Computed values

According to DFT (PBEsol), In3GaAl4 (space group Pm) has a volumetric mass density of 5.383 g cm⁻³, an average nearest-neighbour interatomic distance of 2.858 angstrom, a cell parameter a of 5.222 angstrom, a b-axis lattice constant of 3.055 angstrom, a c of 10.33 angstrom and a conventional unit-cell parameter β of 102.3 degrees.